Simulation summary

formula; space group; method; result; lab value
Li4Ca(BO3)2; Pnnm; r²SCAN shifted to the HSE06 gap; "refractive index at 589 nm for light polarized along a 1.64; n (E ∥ b, λ = 589 nm) 1.62; n (E ∥ c, λ = 589 nm) 1.57"; -
C7H6N2O5; Cc; r²SCAN+rVV10 shifted to the HSE06 gap; "refractive index at 589 nm in a direction 8° from the a axis 1.62; RI at 589 nm (close to the ab-plane normal) 2.00; n (E ∥ b, λ = 589 nm) 2.01"; -
CsAgH2I4; I222; r²SCAN shifted to the HSE06 gap + spin-orbit coupling; "refractive index at 589 nm for light polarized along a 2.23; n (E ∥ b, λ = 589 nm) 2.10; n (E ∥ c, λ = 589 nm) 1.88"; -
C6H9KO8; P2_1; r²SCAN+rVV10 shifted to the HSE06 gap; "refractive index at 589 nm in a direction 41° from the a axis 1.53; refractive index (589 nm, 42° from c) 1.63; n (E ∥ b, λ = 589 nm) 1.64"; -
MgO (magnesium monoxide); Ibam; r²SCAN shifted to the HSE06 gap; "refractive index at 589 nm for light polarized along a 1.65; n (E ∥ b, λ = 589 nm) 1.64; n (E ∥ c, λ = 589 nm) 1.63"; "MgO (Fm-3m): refractive index = 1.736 (visible spectrum); MgO (periclase, Fm-3m): refractive index = 1.66 (at 4300 nm)"
X1-neodymium oxyorthosilicate; -; r²SCAN shifted to the HSE06 gap; "refractive index at 589 nm in a direction 24° from the a axis 1.86; n (E ∥ b, λ = 589 nm) 1.87; refractive index (589 nm, 42° from c) 1.90"; -
CsNiIrBr6; P312; r²SCAN+U+rVV10 shifted to the HSE06 gap; "refractive index perpendicular to the c axis at 589 nm 2.04; n (E ∥ c, λ = 589 nm) 1.96"; -
yttrium indium telluride Y3InTe6; Cmc2_1; r²SCAN+rVV10 shifted to the HSE06 gap; "refractive index at 589 nm for light polarized along a 3.53; n (E ∥ b, λ = 589 nm) 3.40; n (E ∥ c, λ = 589 nm) 3.69"; -
Li2HgP4O12; P21/c; r²SCAN shifted to the HSE06 gap; "refractive index at 589 nm for light polarized along a 1.63; n (E ∥ b, λ = 589 nm) 1.66; RI (λ = 589 nm, ⊥ ab plane) 1.68"; -
Ba2BN2Br; R-3m; r²SCAN+rVV10 shifted to the HSE06 gap; "refractive index perpendicular to the c axis at 589 nm 1.91; n (E ∥ c, λ = 589 nm) 2.00"; -
Rb-K-In-Pb compound Rb2K3InPb8; R-3m; r²SCAN shifted to the HSE06 gap; "refractive index perpendicular to the c axis at 589 nm 1.91; n (E ∥ c, λ = 589 nm) 3.30"; -
PrNdS2F2; P4mm; r²SCAN shifted to the HSE06 gap; "refractive index perpendicular to the c axis at 589 nm 2.49; n (E ∥ c, λ = 589 nm) 2.27"; -
cesium rhodium sulfide CsRh3S5; C2/m; r²SCAN shifted to the HSE06 gap; "n(589 nm) nearly ⊥ bc 4.19; refractive index (589 nm, 5° from c) 4.64; n (E ∥ b, λ = 589 nm) 5.31"; -
SrAg2GeSe2S2; C2; r²SCAN shifted to the HSE06 gap; "n (E ∥ b, λ = 589 nm) 2.59; refractive index at 589 nm in a direction 21° from the a axis 2.80; refractive index (589 nm, 23° from c) 2.86"; -
sodium platinum oxide Na3PtO4; P2/c; r²SCAN shifted to the HSE06 gap; "n (E ∥ b, λ = 589 nm) 0.90; refractive index at 589 nm in a direction 30° from the a axis 1.65; refractive index (589 nm, 49° from c) 2.57"; -
ThH2I2; R-3m; r²SCAN shifted to the HSE06 gap + spin-orbit coupling; "refractive index perpendicular to the c axis at 589 nm 2.59; n (E ∥ c, λ = 589 nm) 2.57"; -
Ga3BN4; Cm; r²SCAN shifted to the HSE06 gap; "refractive index at 589 nm in a direction 26° from the a axis 2.27; n (E ∥ b, λ = 589 nm) 2.27; refractive index (589 nm, 53° from c) 2.31"; -
CuFeS2; I-42d; r²SCAN shifted to the HSE06 gap; "refractive index perpendicular to the c axis at 589 nm 5.00; n (E ∥ c, λ = 589 nm) 5.10"; -
CaCeO2Te; I4mm; r²SCAN shifted to the HSE06 gap + spin-orbit coupling; "refractive index perpendicular to the c axis at 589 nm 2.17; n (E ∥ c, λ = 589 nm) 2.82"; -
SrYAgSeS2; Cmcm; r²SCAN shifted to the HSE06 gap; "refractive index at 589 nm for light polarized along a 2.61; n (E ∥ b, λ = 589 nm) 2.56; n (E ∥ c, λ = 589 nm) 2.60"; -
NaInI4; P21/c; r²SCAN+rVV10 shifted to the HSE06 gap; "n (E ∥ b, λ = 589 nm) 2.07; refractive index at 589 nm in a direction 35° from the a axis 2.08; refractive index (589 nm, 37° from c) 2.13"; -
francium chloride FrCl4; P1; r²SCAN+rVV10 shifted to the HSE06 gap; "refractive index (589 nm, 40° from c) 1.61; refractive index at 589 nm in a direction 50° from the a axis 2.00; index of refraction at 589 nm along a principal axis tilted 47° from b 2.87"; -
Cs2SiSe2S; C2/m; r²SCAN+rVV10 shifted to the HSE06 gap; "n (E ∥ b, λ = 589 nm) 1.93; refractive index (589 nm, 56° from c) 2.07; refractive index at 589 nm in a direction 21° from the a axis 2.10"; -
neodymium osmium hydride NdOsH5; Cmcm; r²SCAN shifted to the HSE06 gap; "refractive index at 589 nm for light polarized along a 2.77; n (E ∥ b, λ = 589 nm) 2.75; n (E ∥ c, λ = 589 nm) 3.26"; -
cesium holmium manganese chloride CsHoMnCl6; P312; r²SCAN+U+rVV10 shifted to the HSE06 gap; "refractive index perpendicular to the c axis at 589 nm 1.67; n (E ∥ c, λ = 589 nm) 1.66"; -
SrSiF; R-3m; r²SCAN shifted to the HSE06 gap; "refractive index perpendicular to the c axis at 589 nm 3.51; n (E ∥ c, λ = 589 nm) 3.20"; -
AgSbH2F8; P-1; r²SCAN+rVV10 shifted to the HSE06 gap; "refractive index at 589 nm in a direction 27° from the a axis 1.45; index of refraction at 589 nm along a principal axis tilted 30° from b 1.47; refractive index (589 nm, 29° from c) 1.49"; -
strontium copper titanium sulfide SrCu2TiS4; I222; r²SCAN shifted to the HSE06 gap; "refractive index at 589 nm for light polarized along a 3.11; n (E ∥ b, λ = 589 nm) 3.19; n (E ∥ c, λ = 589 nm) 2.89"; -
cesium sodium molybdenum bromide CsNaMoBr6; P312; r²SCAN+U+rVV10 shifted to the HSE06 gap; "refractive index perpendicular to the c axis at 589 nm 1.97; n (E ∥ c, λ = 589 nm) 2.17"; -
strontium bismuth copper selenide SrBiCuSe3; P2_1/m; r²SCAN+rVV10 shifted to the HSE06 gap; "refractive index at 589 nm in a direction 21° from the a axis 3.23; n (E ∥ b, λ = 589 nm) 3.35; refractive index (589 nm, 34° from c) 3.47"; -
Bi3Se4Br; C2/m; r²SCAN shifted to the HSE06 gap + spin-orbit coupling; "refractive index at 589 nm in a direction 53° from the a axis 4.17; refractive index (589 nm, 28° from c) 4.91; n (E ∥ b, λ = 589 nm) 5.05"; -
YPTe; Pnma; r²SCAN shifted to the HSE06 gap; "refractive index at 589 nm for light polarized along a 3.77; n (E ∥ b, λ = 589 nm) 3.85; n (E ∥ c, λ = 589 nm) 3.54"; -